At the PBEsol (partly with r²SCAN force constants) + T-matrix and Boltzmann transport level, a K-on-Zn substitution in wurtzite zinc monoxide (defects of charge -1 at 1×10²⁰ cm⁻³, no scattering by free electrons or holes, mean over crystal directions) (remark: the same calculation in r2SCAN missed its lab check on dopants that give free carriers; the defect's scattering is probably a little low) shows a reduction in lattice thermal conductivity at 300 K of 36 % and an additional thermal resistivity at 300 K of 12 m K/kW.